YScInN3 (space group Imm2) | PET-OMAD-S (machine-learned potential) | minimum optical phonon frequency ω_min at the Γ point (imaginary modes negative): 122.3 1/cm
NaAu2CdGe2 (space group Imm2) | PBE | minimum optical phonon frequency ω_min at the Γ point (imaginary modes negative): 35.09 1/cm
IrSbS (space group Pmn21) | LDA | minimum optical phonon frequency ω_min at the Γ point (imaginary modes negative): 94.60 1/cm
InAl4P2As3 (space group R3m) | PET-MAD-S 1.6 (machine-learned potential) | minimum optical phonon frequency ω_min at the Γ point (imaginary modes negative): 43.77 1/cm
Hf2TiC3 (space group Cmmm) | PET-MAD-S 1.6 (machine-learned potential) | minimum optical phonon frequency ω_min at the Γ point (imaginary modes negative): 126.7 1/cm
In4AlN5 (space group C2/m) | PET-OMat-S (machine-learned potential) | minimum optical phonon frequency ω_min at the Γ point (imaginary modes negative): 85.75 1/cm
InGaNSb (space group R3m) | MACE-MPA-0 (machine-learned potential) | minimum optical phonon frequency ω_min at the Γ point (imaginary modes negative): 59.69 1/cm
NbMoN2 (space group P3m1) | PET-MAD-S 1.6 (machine-learned potential) | minimum optical phonon frequency ω_min at the Γ point (imaginary modes negative): 119.4 1/cm
GaAl4P5 (space group I-4) | PBE | minimum optical phonon frequency ω_min at the Γ point (imaginary modes negative): 133.7 1/cm
AlGa5As6 (space group Cm) | PET-OMat-S (machine-learned potential) | minimum optical phonon frequency ω_min at the Γ point (imaginary modes negative): 58.07 1/cm
Pb5S4Te (space group C2/m) | PET-OMat-S (machine-learned potential) | minimum optical phonon frequency ω_min at the Γ point (imaginary modes negative): 12.02 1/cm
MgZnSe2 (space group P3m1) | PET-MAD-S 1.6 (machine-learned potential) | minimum optical phonon frequency ω_min at the Γ point (imaginary modes negative): 56.27 1/cm
BiSbSe3 (space group R3m) | PBE+D3(BJ) | minimum optical phonon frequency ω_min at the Γ point (imaginary modes negative): 48.77 1/cm
Cu2GaBSe4 (space group I-4) | MACE-MPA-0 (machine-learned potential) | minimum optical phonon frequency ω_min at the Γ point (imaginary modes negative): 66.26 1/cm
CoCuAl (space group I4mm) | PBEsol | minimum optical phonon frequency ω_min at the Γ point (imaginary modes negative): 210.4 1/cm
Ru2GaAl (space group P4/mmm) | PET-OMAD-S (machine-learned potential) | minimum optical phonon frequency ω_min at the Γ point (imaginary modes negative): 134.9 1/cm
FeCoNi2B2 (space group Fmm2) | MACE-MPA-0 (machine-learned potential) | minimum optical phonon frequency ω_min at the Γ point (imaginary modes negative): 113.1 1/cm
ScCu2N2I (space group P-6m2) | PET-MAD-S 1.6 (machine-learned potential) | minimum optical phonon frequency ω_min at the Γ point (imaginary modes negative): 42.31 1/cm
Pt2GeSi (space group Pmc21) | PET-OMat-S (machine-learned potential) | minimum optical phonon frequency ω_min at the Γ point (imaginary modes negative): -32.36 1/cm
WTiO4 (space group Pmn21) | PBEsol | minimum optical phonon frequency ω_min at the Γ point (imaginary modes negative): 110.8 1/cm
TiSnSSe3 (space group Cm) | LDA | minimum optical phonon frequency ω_min at the Γ point (imaginary modes negative): 51.25 1/cm
InCu3O2 (space group R-3m) | PBEsol | minimum optical phonon frequency ω_min at the Γ point (imaginary modes negative): 73.91 1/cm
Zr2S2SeTe (space group Pm) | PBE+D3(BJ) | minimum optical phonon frequency ω_min at the Γ point (imaginary modes negative): 75.22 1/cm
MnFe2Co2 (space group C2/m) | PET-OMat-S (machine-learned potential) | minimum optical phonon frequency ω_min at the Γ point (imaginary modes negative): 197.9 1/cm
W2MoGeSi5 (space group Cm) | PET-MAD-S 1.6 (machine-learned potential) | minimum optical phonon frequency ω_min at the Γ point (imaginary modes negative): 159.7 1/cm
MnFeTe2 (space group P-3m1) | PBEsol | minimum optical phonon frequency ω_min at the Γ point (imaginary modes negative): 137.7 1/cm
Pb5SSe4 (space group Immm) | SevenNet-l3i5 (machine-learned potential) | minimum optical phonon frequency ω_min at the Γ point (imaginary modes negative): -38.79 1/cm
FeCo4 (space group Immm) | MEAM (force field) | minimum optical phonon frequency ω_min at the Γ point (imaginary modes negative): 92.11 1/cm
ZnSiN2 (space group R3m) | PBE | minimum optical phonon frequency ω_min at the Γ point (imaginary modes negative): 165.5 1/cm
PbSnSSe (space group R3m) | PET-OMat-S (machine-learned potential) | minimum optical phonon frequency ω_min at the Γ point (imaginary modes negative): 20.67 1/cm
ZrSnS4 (space group P2/m) | PBE+D3(BJ) | minimum optical phonon frequency ω_min at the Γ point (imaginary modes negative): 39.80 1/cm
Au3CuSn4 (space group P-3m1) | PBEsol | minimum optical phonon frequency ω_min at the Γ point (imaginary modes negative): 42.44 1/cm